Computed values

| crystal | space group | case | method | remark | ΔE_overall per atom removed [eV] |
|---|---|---|---|---|---|
| AlF3/α-AlF3(01-12) with one AlF3 unit added | - | reaction Al* + 3 F* + HNMe2(g) → AlF2(NMe2)(g) + HF(g) at the added Al atom (originally bonded to 5 F), 1.92 nm² surface cell | RPBE//r²SCAN+rVV10 | r2SCAN+rVV10 missed its lab check on which materials etch | 2.74 |
| (110) facet of MgF2 | - | reaction Mg* + 2 F* + 2 Sn(acac)2(g) → Mg vacancy + Mg(acac)2(g) + 2 SnF(acac)(g) at a top Mg atom (originally bonded to 5 F), 1.58 nm² surface cell | HSE06-D3(BJ)//r²SCAN+rVV10 | r2SCAN+rVV10 missed its lab check on which materials etch | 3.86 |
| crystalline In2O3 | Ia-3 | etch reaction 1/2 In2O3(s) + 3 HCl(g) + 2 pyridine(g) → InCl3(py)2(g) + 1.5 H2O(g) (py = pyridine) | rev-vdW-DF2//r²SCAN+rVV10 | only r2SCAN+rVV10 has a lab check's verdict | -2.46 |
| crystalline ZrF4 | C2/c | etch reaction ZrF4(s) + HNMe2(g) → ZrF3(NMe2)(g) + HF(g) | r²SCAN+rVV10 | - | 3.72 |